DFT results

| compound | symmetry | system | method | remark | surface energy per unit area [J/m^2] |
|---|---|---|---|---|---|
| In3La3Rh2(010) slab | C2/m | thickness t = 7.2 Å | HSEsol | doubtful: it includes the strain energy of another functional's geometry | 1.2 |
| Al4Fe5Si(110) slab | P4/mmm | thickness t = 8.0 Å | r2SCAN meta-GGA | - | 1.9 |
| Al2LaY(110) slab | P4/mmm | thickness t = 10.3 Å | r2SCAN meta-GGA | - | 1.0 |
| Sr2YS3 | P-3m1 | (10-10) surface, 10.5 Å film | HSE06 hybrid DFT | doubtful: it includes the strain energy of another functional's geometry | 0.8 |
| BiGe2HfO8(100) slab | I-4m2 | thickness t = 3.4 Å | DFT (PBEsol) | - | 0.8 |
| AlNiTh(10-10) slab | P-62m | thickness t = 18.0 Å | HISS+SOC | doubtful: it includes the strain energy of another functional's geometry | 1.6 |
| α′-Ag3In(111) slab | - | thickness t = 7.2 Å | BEEF-vdW | - | 0.6 |
| PdCuSn | I4/mmm | (001) surface, 20.3 Å film | OFR2 | doubtful: it includes the strain energy of another functional's geometry | 0.9 |
| Al3Ge2Mg3Pt(10-10) slab | P-62m | thickness t = 17.5 Å | DFT (PBEsol) | - | 1.0 |
| AgPdSc(100) slab | I4mm | thickness t = 8.5 Å | DFT (PBEsol) | - | 1.6 |
| Au2Pd(11-20) slab | R-3m | thickness t = 4.3 Å | PET-MAD-S 1.6 (machine-learned potential) | - | 1.3 |
| YTaIr2Sb2 | Pmn21 | (010) surface, 9.0 Å film | r2SCAN meta-GGA | - | 1.4 |